DFT results

- the aqueous cleavage of the Si-N bond of Si(NH2)3-NHBH2 (a cluster model of SiBN) by acid hydrolysis with H3O⁺, 3 further explicit waters, etchant at 1 mol/L, associative path: r2SCAN-D4/SMD//B3LYP-D4 (remark: this method missed its lab check; the change with temperature is unreliable; probably overstates the barrier, as another protonated group would leave first; ωB97M-V's Si-N barriers are far below those from measured etch rates) decadic logarithm of the Eyring–Polanyi rate per bond in s⁻¹ at 80 °C with etchant at 1 mol dm⁻³ -3.1, decadic logarithm of the Eyring–Polanyi rate per bond in s⁻¹ at 160 °C with etchant at 1 mol dm⁻³ -0.2
- the aqueous cleavage of the Si-O bond of Si(CH3)(OH)2-OSiH3 (a cluster model of a low-k organosilicate) by water (helped by H3PO4), 3 further explicit waters, etchant at 1 mol/L, associative path: r2SCAN-D4/SMD//B3LYP-D4 (remark: this method missed its lab check; the change with temperature is unreliable) decadic logarithm of the Eyring–Polanyi rate per bond in s⁻¹ at 80 °C with etchant at 1 mol dm⁻³ -1.8, decadic logarithm of the Eyring–Polanyi rate per bond in s⁻¹ at 160 °C with etchant at 1 mol dm⁻³ -0.8
- aqueous Si–N cleavage of the Si(NH<sub>2</sub>)<sub>2</sub>F-NHSiH<sub>3</sub> cluster model of SiN_x with water as the reactant and NH<sub>3</sub> as the promoter, with 3 extra explicit water molecules and 1 M etchant, via an associative route: r2SCAN-D4/SMD//B3LYP-D4 (remark: this method missed its lab check; the change with temperature is unreliable; probably overstates the barrier, as another protonated group would leave first; another path, with a much lower barrier, may be taken instead; ωB97M-V's Si-N barriers are far below those from measured etch rates) decadic logarithm of the Eyring–Polanyi rate per bond in s⁻¹ at 80 °C with etchant at 1 mol dm⁻³ 5.0
- attack of H<sub>3</sub>PO<sub>4</sub> in water that splits the In–O bond of the anionic indium silicate model cluster [In(OH)<sub>3</sub>–OSi(OH)<sub>3</sub>]⁻, with 3 extra explicit water molecules and 1 M etchant, route where the new group first attaches to the metal: r2SCAN-D4/SMD//B3LYP-D4 (remark: this method missed its lab check; the change with temperature is unreliable; the metal has fewer neighbors than in many solids, so may react far more easily than its film; the metal may hold too few waters; ωB97M-V's barriers on metals are below measured ones; forms with a further bridge, which can be much lower, were left out) decadic logarithm of the Eyring–Polanyi rate per bond in s⁻¹ at 80 °C with etchant at 1 mol dm⁻³ 7.2, decadic logarithm of the Eyring–Polanyi rate per bond in s⁻¹ at 160 °C with etchant at 1 mol dm⁻³ 8.2
- Si-Si bond cleavage in Si(SiH<sub>3</sub>)<sub>2</sub>(OH)-SiH<sub>3</sub> (a cluster model of silicon) by HF<sub>2</sub>⁻ in aqueous solution, with 4 extra explicit water molecules and 1 M etchant, via an associative route: LC-ωPBE-D3(BJ)/SMD//B3LYP-D4 (remark: this method missed its lab check; the change with temperature is unreliable) decadic logarithm of the Eyring–Polanyi rate per bond in s⁻¹ at 80 °C with etchant at 1 mol dm⁻³ -2.3
- Si(OH)<sub>3</sub>–OSiF<sub>3</sub> + H2O (aqueous Si–O cleavage, SiO<sub>2</sub> cluster model), +3 explicit H2O, pure H2O, associative: LC-ωPBE-D3(BJ)/SMD//B3LYP-D4 (remark: this method missed its lab check; the change with temperature is unreliable) log10 of the reaction rate per bond in 1/s from the Eyring equation for pure water at 80 °C 0.0, log10 of the reaction rate per bond in 1/s from the Eyring equation for pure water at 160 °C 0.6
- the aqueous cleavage of the Si-H bond of SiH(SiH3)2-H (a cluster model of silicon) by F⁻, 4 further explicit waters, etchant at 1 mol/L, associative path: ωB97M-V/C-PCM//B3LYP-D4 (remark: this method missed its lab check; the change with temperature is unreliable) decadic logarithm of the Eyring–Polanyi rate per bond in s⁻¹ at 80 °C with etchant at 1 mol dm⁻³ -4.9
- Ga(OH)<sub>2</sub>(H<sub>2</sub>O)-AsH<sub>2</sub> + H<sub>2</sub>O<sub>2</sub> reaction in water (Ga–As bond oxidation, cluster model of GaAs), 2 more waters included explicitly, 1 mol dm⁻³ etchant, oxidation proceeds stepwise: PBE0-D3(BJ)/SMD//B3LYP-D4 (remark: this method missed its lab check; the change with temperature is unreliable; B3LYP-D4 and ωB97M-V disagree, so the saddle may be misplaced; the metal has fewer neighbors than in many solids, so may react far more easily than its film; the metal may hold too few waters; ωB97M-V's barriers on metals are below measured ones) decadic logarithm of the Eyring–Polanyi rate per bond in s⁻¹ at 80 °C with etchant at 1 mol dm⁻³ -0.5